Computed values

formula & symmetry & case & theory & result \\
\hline
SnGe$_{2}$Si$_{9}$ & P31m, No. 157 & - & GFN1-xTB (tight binding) & longitudinal speed of sound in a polycrystal 6.612 km/s; transverse speed of sound in a polycrystal 3.603 km/s; elastic Debye temperature 420.9 K \\
SiGe$_{7}$ & Cm, No. 8 & neutral germanium-on-silicon antisite, 32-atom cell & GFN1-xTB (tight binding) & density of states within about 0.4 eV of the Fermi level 0.087 states/eV per atom \\
rock-salt silver chloride & Fm$\bar{3}$m, No. 225 & zinc atom occupying a silver lattice site, 1 in 16 & PBEsol & lattice constant a 5.460 Å; mean distance from the doped site to its 6 nearest neighbours 2.491 Å; change in volume per atom 0.680 % \\
Al$_{4}$ZnMgO$_{8}$ & F$\bar{4}$3m, No. 216 & - & PBE0 & computed band gap 7.1 eV \\
WMoGe2Si2 & - & (100) film, about 8 Å thick (on the ordered crystal's own axes), with Sn for the outermost Ge & LDA & work function 4.5 eV \\
CrHf2CN2 & P3m1 & - & PBEsol & energy of formation -1.2 eV per atom \\
Mo$_{2}$TeS$_{3}$ & Cm, No. 8 & - & PBE+D3(BJ) & energy of formation -0.8 eV per atom \\
tungsten trioxide & P$\bar{4}$2$_{1}$m, No. 113 & neutral oxygen interstitial, 32-atom cell & LDA & net spin moment of the cell 1.999 μB \\
Al$_{2}$Ga$_{4}$Sb$_{3}$N$_{3}$ & Pm, No. 6 & - & PET-MAD-S 1.6 (machine-learned potential) & energy of formation -0.3 eV per atom \\
TaPb$_{2}$ScO$_{6}$ & Amm2, No. 38 & - & r²SCANh & computed widest gap near the Fermi level 3.908 eV; computed gap between filled and empty levels 3.908 eV \\
(110)-oriented diamond cubic silicon surface & - & 5.8 Å film, hydrogen-capped & HSE06 & ionization potential 5.3 eV \\
BiSb3Te6 & - & neutral Sb-on-Te antisite (site 4 of 6) in a sheet, 20-atom cell & PBEsol & height between the outermost atoms 7.368 Å; mean outward shift of the defect site's first shell of neighbours -0.060 Å; largest shift of a host atom 0.115 Å \\
(001)-oriented C54 titanium disilicide surface & Fddd, No. 70 & 6.4 Å film & MS2 & density of states within about 0.2 eV of the Fermi level 0.832 states/eV per atom \\
(100)-oriented NiRuSi$_{2}$ surface & Pmn2$_{1}$, No. 31 & 4.5 Å film & r2SCAN & computed band gap 0.0 eV \\
TaCrSe$_{4}$ & Pmn2$_{1}$, No. 31 & - & rev-vdW-DF2 & density of states within about 0.4 eV of the Fermi level 0.382 states/eV per atom; spin polarisation near the Fermi level 13.65 %; largest spin moment on one atom 2.609 μB \\
(110)-oriented Hf$_{2}$CN surface & P4/mmm, No. 123 & 9.1 Å film & PBEsol & mean distance to the nearest neighbour 2.201 Å; distance between the film's outermost nuclei 6.971 Å; shortest distance between two atoms 2.109 Å \\